Simulation summary

Crystal  System  Method  Remark  ε(+2/0) − E_VBM, 4H-SiC [eV]  E_CBM − ε(+2/0) in 4H-SiC [eV]  +2/0 trap level above the valence band edge of amorphous SiO2 [eV]  Trap depth below the conduction band of amorphous SiO2, +2/0 transition [eV]  ε(+1/0) − E_VBM, 4H-SiC [eV]  E_CBM − ε(+1/0) in 4H-SiC [eV]
O vacancy near the SiO2 interface on the polar faces of 4H-SiC (model 3)  0.8 Å into the a-SiO2 from interface 1, (0001) Si face of 4H-SiC in contact with SiO2, bonded to 2 Si  HSE  one site in one model; one charge is only metastable; this method missed its lab check  -0.22  3.36  2.33  5.15  -1.09  4.22